Simulation summary

RPBE gives the Co_Ir substitutional defect at the coincidence interface between IrAl(110) and O-terminated SiO2(0001) (α-quartz) (one solute per 1.27 nm² of interface, lattice-matched at 10:6 surface cells with a 0° twist, mismatch strain of 1.4% and -0.6% taken up by SiO2) (remark: not checked against measurements; an idealized interface, with no sites tried inside the SiO2; the partner has distorted) a segregation energy at the most stable site, relative to a substitutional site in bulk IrAl (negative = favorable segregation) of -0.84 eV.
r2SCAN gives substitutional W at the Ir site of the Σ5 (310)[001] symmetric tilt grain boundary in CsCl-type IrAl (solute swapped for an Ir atom 1.3 Å from the plane of the boundary, one per 0.85 nm² of boundary area) (remark: not checked against measurements) a bulk-to-segregation-site energy difference for the solute, substitutional in bulk IrAl as reference (negative = exothermic segregation) of 0.29 eV.